{"compound": "FeRhAl2", "space_group": "P4/mmm", "method": "BEEF-vdW", "electronic DOS in a window of about ±0.2 eV centered on the Fermi energy [states/eV per atom]": 0.674, "Fermi velocity averaged over the Fermi surface [10⁵ m/s]": 3.191, "degree of spin polarisation around EF [%]": -51.40, "largest local spin magnetic moment μ_spin [μ_B]": 0.357}
{"compound": "Ti6WIr5", "space_group": "Cmmm", "system": "neutral Ir vacancy (site 3 of 3), 36-atom cell, from the pure elements", "method": "PET-OMat-S (machine-learned potential)", "E_form [eV]": 1.38}
{"compound": "K2PdNiH6(11-20) surface", "space_group": "P-3m1", "system": "t_film = 11.2 Å", "method": "GAM", "E_vac − EF [eV]": 2.37}
{"compound": "YBiCl6", "space_group": "C2", "system": "substitutional S on the Cl site (site 2 of 3), substituted fraction x = 1/24", "method": "HLE17", "net spin magnetic moment per cell [μ_B]": 0.999, "largest local spin magnetic moment μ_spin [μ_B]": 0.600}
{"compound": "ordered CdS0.25Se0.5Te0.25", "space_group": "Amm2", "method": "Stillinger-Weber (force field)", "Voigt–Reuss–Hill shear modulus [GPa]": 29.08, "Hill Young's modulus EH [GPa]": 73.50, "polycrystalline Poisson's ratio ν (Hill average)": 0.264, "longitudinal sound velocity vl (polycrystalline) [km/s]": 4.021, "speed of sound (shear waves, polycrystal) [km/s]": 2.278, "elastic Debye temperature θD [K]": 247.1}
{"compound": "ordered Mo0.75W0.25Se1.5S0.5", "space_group": "Cm", "method": "r2SCAN+D3(BJ)", "calculated density [g cm⁻³]": 7.036, "avg. NN distance rNN [angstrom]": 2.464, "lattice parameter a [angstrom]": 26.40, "cell length b [angstrom]": 3.266, "c-axis length [angstrom]": 5.655, "cell angle beta (conventional cell) [°]": 102.2}
{"compound": "LiAgMn2TiSe6", "space_group": "P312", "method": "r2SCAN+rVV10", "net magnetization [μB/atom]": 0.73}
{"compound": "LaYRh4Si4", "space_group": "P4/mmm", "method": "r2SCAN meta-GGA", "lattice parameter a [angstrom]": 4.078, "c-axis length [angstrom]": 10.20}
{"compound": "Co3RuAg6Cu6", "space_group": "Pm", "method": "r2SCAN meta-GGA", "remark": "doubtful", "formation energy from the elements [eV atom⁻¹]": 0.26}
{"compound": "Ta5Ti3C8", "space_group": "C222", "system": "substitutional W on the Ti site (site 2 of 2), substituted fraction x = 1/6", "method": "r2SCAN meta-GGA", "lattice parameter a [angstrom]": 6.245, "cell length b [angstrom]": 8.833, "c-axis length [angstrom]": 6.246, "average bond length at the dopant site (6 nearest neighbors) [angstrom]": 2.201, "ΔV_atom/V_atom [%]": 0.035}
{"compound": "BaGaSbF(1 0 0) surface", "space_group": "P4/nmm", "system": "t_film = 4.8 Å", "method": "GGA-PBEsol", "remark": "doubtful", "electronic DOS in a window of about ±0.2 eV centered on the Fermi energy [states/eV per atom]": 0.624}
{"compound": "VNiGe", "space_group": "P63mc", "system": "substitutional Cr on the vanadium site, substituted fraction x = 1/12", "method": "GGA-PBEsol", "remark": "doubtful", "largest local spin magnetic moment μ_spin [μ_B]": 2.313}
{"compound": "Y4AlFe3I4", "space_group": "Cm", "method": "SevenNet-0 (machine-learned potential)", "remark": "doubtful: it includes the strain energy of another functional's geometry", "formation energy from the elements [eV atom⁻¹]": -0.81}
{"compound": "PbFI", "space_group": "P4/nmm", "system": "sheet, 2 layers", "method": "LDA (VWN)", "theoretical electronic band gap [eV]": 1.92}
{"compound": "TiCoP(0 0 1) surface", "space_group": "Pnma", "system": "t_film = 13.5 Å", "method": "GGA-PBEsol", "specific surface energy [J m-2]": 3.01}
{"compound": "rock-salt CdS", "system": "substitutional Er on the Cd site, substituted fraction x = 1/16", "method": "HSE06 hybrid DFT", "remark": "doubtful", "net spin magnetic moment per cell [μ_B]": 3, "largest local spin magnetic moment μ_spin [μ_B]": 3.006}
{"compound": "Pt2NiCu3", "space_group": "C2/m", "system": "substitutional Fe on the Pt site, substituted fraction x = 1/12", "method": "WC", "remark": "doubtful", "electronic DOS in a window of about ±0.4 eV centered on the Fermi energy [states/eV per atom]": 0.722, "degree of spin polarisation around EF [%]": -10.68, "net spin magnetic moment per cell [μ_B]": 3.921}
{"compound": "Y2PdGa", "space_group": "P21/m", "system": "substitutional Zn on the Pd site, substituted fraction x = 1/8", "method": "GGA-PBEsol", "substitutional energy [eV]": 1.14}
{"compound": "tetragonal WO3", "space_group": "P4/nmm", "system": "substitutional La on the W site, substituted fraction x = 1/8", "method": "SCAN+rVV10", "theoretical widest gap in the density of states around EF [eV]": 1.021, "theoretical gap between the highest occupied and lowest unoccupied levels [eV]": 1.021, "experimental value": "undoped WO3 (P21/c): band gap 2.7 eV"}
{"compound": "Ag3Zn3Ga2(0 1 0) surface", "space_group": "C2/m", "system": "t_film = 8.5 Å", "method": "GGA-PBEsol", "remark": "doubtful", "electronic DOS in a window of about ±0.2 eV centered on the Fermi energy [states/eV per atom]": 0.267}
{"compound": "Rb2TcBr2I4(0 0 1) surface", "space_group": "C2/m", "system": "t_film = 12.6 Å", "method": "HSE06 hybrid DFT", "remark": "doubtful: a label or description may not fit the structure that was computed", "E_vac − EF [eV]": 5.67}
{"compound": "ZrNiSi2", "space_group": "Cmcm", "system": "(100) surface, 9.2 Å film", "method": "HISS", "remark": "doubtful: it includes the strain energy of another functional's geometry", "specific surface energy [J m-2]": 2.02}
{"compound": "CaZnAs(1 0 0) surface", "space_group": "C2/m", "system": "t_film = 9.8 Å", "method": "HSE06 hybrid DFT", "E_vac − EF [eV]": 3.21}
{"compound": "Ti12Zn2AlGa", "space_group": "Fm-3", "method": "MS-B86bl", "remark": "doubtful: it includes the strain energy of another functional's geometry", "mixing enthalpy with respect to Pm-3 Ti6ZnGa and Pm-3 Ti6ZnAl [meV atom⁻¹]": 0.065}
{"compound": "CsCuSe(1 0 0) surface", "space_group": "Cmcm", "system": "t_film = 5.4 Å", "method": "HISS+SOC", "ionization potential (IP) [eV]": 3.21}
{"compound": "ordered SnGeSe1.75S1.25", "space_group": "P1", "method": "DFT-LDA", "remark": "doubtful: the cells may differ in a second way, such as a distortion that only some of them made, so their differences needn't come from the stated change", "theoretical electronic band gap [eV]": 1.14}
{"compound": "La2CoPdC", "space_group": "P4/mmm", "system": "substitutional Zn on the Pd site, substituted fraction x = 1/6", "method": "AM05", "remark": "doubtful: it includes the strain energy of another functional's geometry", "substitutional energy [eV]": 0.80}
{"compound": "PdTe2", "space_group": "P-3m1", "system": "substitutional S on the Te site, substituted fraction x = 1/36", "method": "vdW-DF3-opt1", "electronic DOS in a window of about ±0.4 eV centered on the Fermi energy [states/eV per atom]": 0.500}
{"compound": "UCuBi2(1 0 0) surface", "space_group": "P4/nmm", "system": "t_film = 4.5 Å", "method": "GGA-PBEsol", "remark": "not the ground state", "avg. NN distance rNN [angstrom]": 2.780, "film thickness (nucleus to nucleus) [angstrom]": 3.697, "minimum distance between any two atoms [angstrom]": 2.724}
{"compound": "K3WO3F3", "space_group": "R3", "system": "substitutional Ba on the K site (site 2 of 3), substituted fraction x = 1/12", "method": "r2SCAN0", "theoretical widest gap in the density of states around EF [eV]": 5.711, "theoretical gap between the highest occupied and lowest unoccupied levels [eV]": 0.682, "net spin magnetic moment per cell [μ_B]": 1, "largest local spin magnetic moment μ_spin [μ_B]": 0.150, "experimental value": "undoped K3WO3F3 (monoclinic, Cm): band gap 4.3 eV (298 K, minimum energy of interband transitions)"}
{"compound": "Ga3N2P", "space_group": "I-4m2", "system": "neutral Ga vacancy (next to 4 N), 30-atom cell, from the pure elements", "method": "PBEsol+D3(BJ)", "remark": "doubtful: it includes the strain energy of another functional's geometry", "E_form [eV]": 5.53}
{"compound": "BaCaTe4", "space_group": "P4/nbm", "method": "GGA-PBEsol", "elastic modulus C44 [GPa]": 21.39, "polycrystalline Poisson's ratio ν (Hill average)": 0.270, "longitudinal sound velocity vl (polycrystalline) [km/s]": 3.356, "speed of sound (shear waves, polycrystal) [km/s]": 1.883, "elastic Debye temperature θD [K]": 193.8}